Calculated properties

1. CuO (P2/m, monoclinic): r2SCAN+U total magnetic moment per atom 0.0 μB per atom
2. Sn3Ga8Te17 (P4, tetragonal): r2SCAN+rVV10 total magnetic moment per atom 0.0 μB per atom
3. Co3AlO6 (R3): r²SCAN total magnetic moment per atom 0.0 μB per atom
4. K2SnTeO6 (R3): HSE06 total magnetic moment per atom 0.0 μB per atom
5. Bi3Te (P-3m1, trigonal): r2SCAN+rVV10 total magnetic moment per atom 0.0 μB per atom
6. CsWO2F5 (C2, monoclinic): r2SCAN+rVV10 total magnetic moment per atom 0.0 μB per atom
7. Pt2IrO6 (P42/mnm): r²SCAN total magnetic moment per atom 0.0 μB per atom
8. ReB3 (P-3m1): r²SCAN total magnetic moment per atom 0.0 μB per atom
9. TaCsO3 (C2/m, monoclinic): HSE06 total magnetic moment per atom 0.0 μB per atom
10. Cs2GeCl3F (Pnma, orthorhombic): r²SCAN total magnetic moment per atom 0.0 μB per atom
11. AgHg2AlTe4 (Pc): r2SCAN+rVV10 total magnetic moment per atom 0.0 μB per atom
12. Ba3TeO6 (P-1): r²SCAN total magnetic moment per atom 0.0 μB per atom